{"compound": "Pb2BiNbO6", "space_group": "C2/m", "method": "PBEsol", "v_t (polycrystal) [km s⁻¹]": 1.911, "θ_D^el [K]": 261.3}
{"compound": "Y4AsP2Sb", "space_group": "Imma", "system": "Imma site ordering, fraction of unlike pairs = 62%", "method": "MACE-MPA-0 (machine-learned potential)", "v_t (polycrystal) [km s⁻¹]": 3.184, "θ_D^el [K]": 357.9}
{"compound": "ZrFe2Sb", "space_group": "P63/mmc", "method": "r²SCAN", "remark": "not the ground state", "v_t (polycrystal) [km s⁻¹]": 2.253, "θ_D^el [K]": 293.4}
{"compound": "Ni2AuCuSn4", "space_group": "P-31m", "method": "PET-OMat-S (machine-learned potential)", "v_t (polycrystal) [km s⁻¹]": 1.918, "θ_D^el [K]": 239.3}